First-principles data

HfF4(100) slab, ligand transfer F* + Zn(C2H5)2 → C2H5* + ZnF(C2H5), which hands C2H5 to a top Hf atom (originally bonded to 6 F), 1.52 nm² cell by RPBE//r2SCAN+rVV10 (remark: r2SCAN+rVV10 missed its lab check on barriers; a higher saddle may lie on the way; the barrier may be largely the molecule's release from another site) => activation barrier (from the adsorbed state) 0.46 eV, transition-state energy (relative to the separated reactants) 0.91 eV, reverse barrier (from the adsorbed products) 0.37 eV, overall barrier (largest rise from any state to a later one, desorption included) 1.37 eV
4H-silicon carbide, nearest-neighbor B_Si–B_Si pair, 4H polytype, charge -1, C1 symmetry, local vibrational mode: the highest of 5, mostly of atoms other than the defect's B and B, in a phonon gap by HSE06 at r2SCAN's lattice (remark: its lab check passed, but had no case like this) => harmonic wavenumber 725 cm-1
hydrogen interstitial defect in a-Ga-Zn-O, Ga/Zn = 1/1, 162-atom sample no. 8 by DD-PBE0 + transition-state theory with r2SCAN prefactors (remark: a learned potential made the glass; the activation energy is too high, to judge by measurements) => log10 of the defect's diffusivity in cm²/s (charge +1, at 100 °C) -16.4
polar orthorhombic (Pca21) Hf0.5Zr0.5O2, (011) film at -3% biaxial strain, one quasi-random Hf16Zr16O64 cell, uniform polarization reversal through the tetragonal structure by r2SCAN+rVV10 => volume per cation site (at the transition state) 32.60 Å³, theoretical band gap (at the transition state) 4.7 eV
clean Ru(0001) surface, band of the C-H stretch of CH3 bonded to N (the lower in wavenumber of 2 such; 2 modes per cell) at the reacting site before the step SiMe3* → SiMe2* + Me* (earlier: SiMe3(NMe2) dissociates at its bond to NMe2), 1.0 nm² cell by r2SCAN+rVV10 (remark: such values missed their lab check in r2SCAN+rVV10) => harmonic wavenumber (intensity-weighted mean) 2815 cm-1, anharmonic wavenumber (Morse estimate) 2669 cm-1, harmonic wavenumber with D in place of H 2043 cm-1
ZrO2/SiO2 on Si(001), Si atom (bonded to 1 O at 1.65 Å and 3 Si at 2.38 to 2.49 Å; 1.3 Å from the defect's centre; 0.4 Å into the Si from the Si/SiO2 interface at the channel's upper face) at an O vacancy (charge 0; 0.1 Å into the amorphous SiO2 from the Si/SiO2 interface at the channel's upper face) in a stack by PBEsol ΔSCF on HSE06 geometries (remark: atoms' shifts narrowly missed their lab check; one small model of the interface; the frozen core made Si's shifts 12% too large in test molecules) => core-level Si 2p binding-energy shift (relative to the same atom without the defect) -0.56 eV, initial-state part of the Si 2p shift (relative to the same atom without the defect) -0.15 eV, final-state (screening) part of the Si 2p shift (relative to the same atom without the defect) -0.41 eV
Ag in Fm-3m, free-standing 0.71 nm thick (111) film, 3 atomic layers, with 6.9 F atoms/nm² adsorbed in an ordered layer on the top face, 300 K, current along [10-1] by RPBE on rescaled r2SCAN geometries (remark: not checked against measurements) => ballistic conductance per width (Fermi level shifted by -0.2 eV) 5.38 G₀/nm, ballistic conductance per width (Fermi level shifted by -0.1 eV) 5.35 G₀/nm, ballistic conductance per width (Fermi level shifted by +0.1 eV) 5.39 G₀/nm, ballistic conductance per width (Fermi level shifted by +0.2 eV) 5.47 G₀/nm
HCO(ads) on RuAl(110) with Al/Ru termination by optB88-vdW//rev-vdW-DF2 (remark: the same calculation in rev-vdW-DF2 missed its lab check) => formation energy (against CH4(g), H2O(g) and H2(g)) 0.69 eV
α-quartz silicon dioxide in P3221, nearest-neighbor Li_i–C_O pair, net spin 1 μB at charge 0 and 0 μB at charge -1 by DD-r2SCAN (remark: such barriers missed their lab check, and real ones can be far lower) => classical capture barrier from the configuration-coordinate curves (electron capture at charge 0) 1.85 eV, Marcus capture barrier (electron capture at charge 0) 1.86 eV
hafnium mononitride (HfN) in Fm-3m, freestanding 1.12 nm (110) film, 7 atomic layers, 300 K, current along [001] by RPBE on rescaled r2SCAN geometries (remark: not checked against measurements) => ballistic conductance per width (Fermi level shifted by -0.2 eV) 9.88 G₀/nm, ballistic conductance per width (Fermi level shifted by -0.1 eV) 10.9 G₀/nm, ballistic conductance per width (Fermi level shifted by +0.1 eV) 11.8 G₀/nm, ballistic conductance per width (Fermi level shifted by +0.2 eV) 12.0 G₀/nm
zircon-type ZrSiO4, nearest-neighbor H_i–F_O pair, charge +1, spin 1/2, about C1 symmetry by PBEsol on HSE06 geometries (remark: this charge is never the stable one) => net spin on all the F atoms 0.03 electrons, net spin on all the H atoms 0.01 electrons, net spin on all the O atoms 0.19 electrons, net spin on all the Si atoms 0.03 electrons, net spin on all the Zr atoms 0.74 electrons
In-Ga-O in the amorphous phase (In:Ga at. ratio 1:5), Ga atom (bonded to 4 O at 1.87 to 1.99 Å), defect-free, quenched sample 3 by HSE06 on r2SCAN geometries (remark: such values missed their lab check; a learned potential made the glass) => quadrupole coupling C_Q of ⁷¹Ga 30.7 MHz
HfSiO4 in I41/amd, interstitial Ni, in the lowest form on its migration path by r2SCAN (remark: not checked against measurements) => lowest principal value of the elastic dipole (positive if it expands the crystal) (charge 0) 6.8 eV, middle principal value of the elastic dipole (positive if it expands the crystal) (charge 0) 10.9 eV, highest principal value of the elastic dipole (positive if it expands the crystal) (charge 0) 12.7 eV
Hf-doped GaN (P63mc, 6.25% of Ga sites substituted, 2.7×10²¹ cm⁻³), periodic array of neutral dopants, at the undoped r2SCAN lattice, no spin-orbit coupling by HSE06 on r2SCAN geometries (remark: this method missed its lab check) => theoretical change in the band gap on doping (between the host-like band edges) -0.154 eV
cubic aluminum arsenide, nearest-neighbor Te_As–C_As pair, charge 0, atom: C with 4 Al at 1.99 to 2.02 Å, part of the defect by r2SCAN => Bader charge of C (ground state) -2.79 e
amorphous Ga-Zn oxide (Ga:Zn = 1:5), Zn atom (bonded to 4 O; 3.83 Å from the defect) at interstitial H (charge -1; as H on metal; nearest metals Zn at 1.7 Å, Zn at 1.8 Å, Zn at 2.8 Å, Zn at 3.3 Å and Zn at 3.4 Å) by HSE06 on r2SCAN geometries (remark: such values missed their lab check; a learned potential made the glass; usually not the lowest form at this charge; the sign means little, as η is near 1) => quadrupole coupling C_Q of ⁶⁷Zn -26.9 MHz
transition state in the aqueous cleavage of the Si-Si bond of SiH-Si at a corner of a ten-atom cage cut from silicon and capped with H, as on a (111) face (a cluster model of silicon) by acid hydrolysis with H3O⁺, 3 further explicit waters, etchant at 1 mol/L, direct path with no adduct; at this point: Si-O forms, Si-Si breaks and H transfer by ωB97M-V/SMD//B3LYP-D4 => Si-Si Wiberg bond order (bond to the leaving group) 0.14, intrinsic atomic orbital charge on the central Si 0.55 e, intrinsic atomic orbital charge on the leaving Si -0.17 e, Si-O Wiberg bond order (forming bond) 0.52
monoclinic gallium(III) oxide, nearest-neighbor Li_i–C_O pair, charge +1, on the O site with 3 Ga at 1.84 to 1.94 Å, atom: Ga with 3 O at 1.82 to 1.93 Å, 1 C at 1.93 Å and 1 Li at 2.47 Å, 1.9 Å from the defect by PBEsol ΔSCF on r2SCAN geometries (remark: such values missed their lab check, which had only other elements) => core-level Ga 2p binding-energy shift (relative to the same site in the perfect crystal) 0.00 eV, core-level Ga 2p binding-energy shift (relative to the mean over Ga's sites in the perfect crystal) 0.06 eV
reaction Al(CH3)3* → Al(CH3)2* + CH3* on Al-terminated θ-CuAl2(001) precovered with 3.8 (Cp) per nm², 1.83 nm² cell by harmonic transition-state theory on optB88-vdW//rev-vdW-DF2 (remark: the same calculation in rev-vdW-DF2 missed its lab check on clean surfaces' barriers; the barrier may be far too high, as the path may not begin at the reactant's lowest pose; the surface itself rearranges; the layer rearranges into a higher form than its reference, and a lower one may exist; the search may have missed a lower arrangement of the layer) => log10 of the reaction probability per collision from the gas (300 °C, if the layer doesn't block it) -12.4
TiN(111) with a full NH adlayer extending the nitrogen sublattice, Xe atom (no bond to the surface) of reacted XeF2 (split into Xe (with no bond to the surface) and 2 × F (on Ti)), coverage 1.08 per nm² by PBEsol ΔSCF on r2SCAN+rVV10 geometries (remark: not checked against measurements; an idealized termination; other products may be lower; the hole is probably overscreened in this small cell) => core-level Xe 3d5/2 binding-energy shift (relative to Xe bonded to 2 F in gaseous XeF2, after adding the adsorbate-free surface's work function) -5.28 eV
gaseous HfEtCl, name: chloro(ethyl)hafnium by G0W0@ωB97X-D3(BJ)//ωB97X-D3(BJ) (remark: not checked against measurements; the spin-orbit correction may lower a closed shell slightly too much) => binding energy of occupied level 7 (counted from the highest, with levels of like energy grouped) 14.8 eV, binding energy of occupied level 8 (counted from the highest, with levels of like energy grouped) 15.6 eV, binding energy of occupied level 9 (counted from the highest, with levels of like energy grouped) 20.5 eV, binding energy of occupied level 10 (counted from the highest, with levels of like energy grouped) 24.2 eV, binding energy of occupied level 11 (counted from the highest, with levels of like energy grouped) 24.2 eV
MoSi2N4 homobilayer, layers parallel, sliding from AbBcBbA BcCaCcB into AbBcBbA CaAbAaC stacking, under a vertical pressure of 2 GPa, sites lettered from the bottom, anions in capitals by LDA (remark: not checked against measurements) => 2D elastic constant C11 of one layer 560.1 N/m, 2D elastic constant C12 of one layer 168.8 N/m
gas-phase ligand-exchange intermediate for IrF6 + Al(N(CH3)2)3 → Ir(N(CH3)2)F5 + Al(N(CH3)2)2F, quartet, whose only reacting bonds are the old Al-N and the new Al-F by ωB97X-D3(BJ) (remark: spin-contaminated) => Al-F distance (bond that the reaction forms) 1.72 Å, Al-F Mayer bond order (bond that the reaction forms) 1.02
initially bare rutile GeO2(110), after replacing 0.9 O per nm² by S, reaction O(surface) + H2S(g) → S(surface) + H2O(g), 1.07 nm² cell by HSE06//r2SCAN+rVV10 (remark: not checked against measurements; sensitive to the slab's thickness) => mean reaction energy (from zero up to this coverage) -0.04 eV